{"formula": "As2W", "sg": "#12", "case": "(20-1) facet", "xc": "r2SCAN", "work function φ [eV]": 5.1}
{"formula": "Cu2Mg7N18Ti9", "sg": "#12", "xc": "r2SCAN", "formation energy [eV atom⁻¹]": -1.3}
{"formula": "CsNb3O6", "sg": "#189", "xc": "r2SCAN", "formation energy [eV atom⁻¹]": -2.6}
{"formula": "Fe2Ni11O14", "sg": "#2", "case": "(2-21) facet", "xc": "r2SCAN", "ionization energy [eV]": 4.7}
{"formula": "C2PbSi", "sg": "#160", "xc": "r2SCAN", "mass density [g/cm^3]": 7.64, "E_coh per atom [eV atom⁻¹]": 4.85}
{"formula": "AgGeInS4", "sg": "#33", "xc": "r2SCAN", "mass density [g/cm^3]": 4.16, "ΔE vs. competing phases [meV atom⁻¹]": 11, "E_coh per atom [eV atom⁻¹]": 3.49}
{"formula": "AsC2K", "sg": "#63", "xc": "r2SCAN", "bulk modulus B_0 [GPa]": 50}
{"formula": "O6Si2Ti", "sg": "#60", "case": "(110) facet", "xc": "r2SCAN", "ionization energy [eV]": 7.9}
{"formula": "LaNi3", "sg": "#166", "case": "(01-15) facet", "xc": "r2SCAN+rVV10", "surface energy γ [J m⁻²]": 1.5}
{"formula": "MoRhSi2", "sg": "#4", "xc": "r2SCAN", "magnetization M [μ_B/atom]": 0.0}
{"formula": "AcGePb", "sg": "#63", "case": "(151) facet", "xc": "r2SCAN", "work function φ [eV]": 3.0}
{"formula": "La2NiGaO6", "sg": "P21/c", "xc": "r2SCAN+U", "formation energy [eV atom⁻¹]": -2.7}
{"formula": "Pt3In2", "sg": "P63/mmc", "xc": "r2SCAN", "bulk modulus B_0 [GPa]": 145}
{"formula": "CaFe2Al3", "sg": "P6/mmm", "xc": "r2SCAN", "maximum atomic magnetic moment μ_max [μB]": 2.49, "saturation magnetic polarisation J_s [T]": 0.00, "absolute spin polarisation at the Fermi level [%]": 0.00, "energy by which FM order is favored over the best competing order [meV per magnetic atom]": -14}
{"formula": "AgO", "sg": "I41/a", "xc": "r2SCAN", "formation energy [eV atom⁻¹]": -0.2, "lab value": "AgO (P21/c): formation enthalpy = -3 kcal/mol (298 K)"}
{"formula": "As9Ge11", "sg": "#58", "xc": "HSE06", "calculated bandgap [eV]": 1.9}